Calculated properties

We ran HISS+SOC on a (10-10) slab of Na3Ba3As2Bi [P-62m] (d_slab = 21.2 Å) and found that its calculated lowest direct bandgap is 0.693 eV.
When the point defect Fe_Si (6-fold site) in Pt2Si3 [P6_3/mmc] (with 16.7% iron) is calculated with DFT-PBEsol, the density of states within about 0.4 eV of the Fermi energy is 0.398 states/eV per atom, the spin polarization near the Fermi level is -1.43 %, the total spin moment per cell is 2.843 μ_B and the highest spin moment of any atom is 2.937 μ_B.
When the point defect Sc_Mg (site 1 of 2) in Mg2SiO4 [P-3m1] (substituted fraction x = 1/8) is calculated with DFT-r2SCAN, the lattice parameter along the a axis is 6.030 Å, the c is 4.757 Å, the average bond length at the dopant site (6 nearest neighbors) is 2.265 Å and the per-atom volume change ΔV/V_0 is 3.214 %.
We ran DFT-r2SCAN on the point defect Ge_Pt in Pt3Al [Pm-3m] (substituted fraction x = 1/24) and found that its substitution energy E_sub is -0.36 eV.
We ran DFT-HSE06 on the point defect Pb_In (site 2 of 2) in In2Ga4BP7 [Cm] (substituted fraction x = 1/4) and found that its calculated largest eigenvalue gap in the neighborhood of the Fermi level is 0.905 eV and its calculated gap between the highest occupied and lowest unoccupied levels is 0.000 eV.
When Au3Ag8 [C2/m] is calculated with SevenNet-l3i5 (machine-learned potential), the heat of formation is -0.04 eV atom⁻¹.
When a (010) slab of SrPt2As2 [P2_1/c] (d_slab = 8.9 Å) is calculated with DFT-PBEsol (remark: doubtful: the cells may differ in a second way, such as a distortion that only some of them made, so their differences needn't come from the stated change), the density of states within about 0.4 eV of the Fermi energy is 0.466 states/eV per atom.
When BaSrIn4P4 [P2/m] is calculated with r²SCAN0 (remark: doubtful: it includes the strain energy of another functional's geometry), the formation energy referenced to the R-3m phases of SrIn2P2 and BaIn2P2 is 4.766 meV per atom.
When the neutral point defect Zn_Cd (next to 3 S and 1 Te) in Cd2Zn2S3Te [Pm] (32 atoms per supercell) is calculated with DFT-HSE06, the calculated largest eigenvalue gap in the neighborhood of the Fermi level is 1.653 eV and the calculated gap between the highest occupied and lowest unoccupied levels is 1.653 eV.
When the point defect Ga_Zr in scheelite ZrGeO4 (substituted fraction x = 1/8) is calculated with r²SCAN+rVV10, the total spin moment per cell is 1 μ_B and the highest spin moment of any atom is 0.075 μ_B.
When a (100) slab of Cu2MnSiS4 [I-42m] (d_slab = 5.3 Å) is calculated with WC, the magnetization M is 0.62 μB per atom.
When a (10-10) slab of Ru5Ir [P-62m] (d_slab = 12.1 Å) is calculated with DFT-r2SCAN, the average nearest-neighbor distance is 2.606 Å, the film thickness measured between the outermost atomic centers is 10.63 Å and the smallest interatomic separation is 2.582 Å.